First-principles data

* hydroxylated m-ZrO2(-111) with 4.5 bridging OH/nm², reaction O-H* + Ru(tmm)(CO)3 → O-Ru(CO)3(tmm·H)* (Ru(tmm)(CO)3 = tricarbonyl(trimethylenemethane)ruthenium) at a full inhibitor layer of butanethiol (bound by BuSH + OH* → C4H9S* + H2O; 3.0 per nm²), surface cell area 1.33 nm², p = 10 Pa: transition-state theory on ωB97M-V//r2SCAN+rVV10 (remark: not checked against measurements; other bonds change too; the product can fall back, so it assumes a further step that takes 1 s; with estimated vibrations) log10 of the net rate per site in s⁻¹ at 150 °C, ignoring competing reactions -14.2, log10 of the net rate per site in s⁻¹ at 250 °C, ignoring competing reactions -14.0, log10 of the net rate per site in s⁻¹ at 350 °C, ignoring competing reactions -13.9
* amorphous SiO2 surface bearing 4.1 OH groups per nm², reaction O-H* + Hf(NEtMe)4 → O-Hf(NEtMe)3* + HNEtMe (Hf(NEtMe)4 = tetrakis(ethylmethylamido)hafnium) at a full inhibitor layer of butylphosphonic acid (bound by BuPO3H2 + OH* → PC4H10O3* + H2O; 3.4 per nm²), surface cell area 1.45 nm², p = 10 Pa: transition-state theory on optB88-vdW//r2SCAN+rVV10 (remark: not checked against measurements; from a constrained structure, not a true saddle; one patch of a glass that a learned potential made; the final products' energy is unknown; the slab has a lower form; with estimated vibrations) log10 of the net rate per site in s⁻¹ at 150 °C, ignoring competing reactions -59.1, log10 of the net rate per site in s⁻¹ at 250 °C, ignoring competing reactions -49.3, log10 of the net rate per site in s⁻¹ at 350 °C, ignoring competing reactions -42.7